Calculated properties

compound & symmetry & theory & density [g/cm³] & energy above competing phases [meV/atom] & cohesive energy [eV/atom] & states at Fermi level [per eV per atom] \\
\hline
Sc2Hf3Ti7N12 & Cmmm & DFT (r2SCAN) & 7.53 & 47 & 6.84 & 0.35 \\
La₂P₂PdPt & P6̄m2 & DFT (r2SCAN) & 8.38 & 2 & 5.56 & 0.24 \\